Hf(NMe2)4 adsorbed on GaN(10-10), with one F on each top Ga and one H on each top N, 1.01 intact molecules per nm² by r2SCAN+rVV10 (remark: at best metastable, as a reacted form is lower in r2SCAN+rVV10) → surface distortion energy 1.84 eV, E_def(adsorbate) 1.84 eV, interaction energy between the distorted adsorbate and distorted surface -5.36 eV, adsorption energy contribution from nonlocal vdW correlation -1.04 eV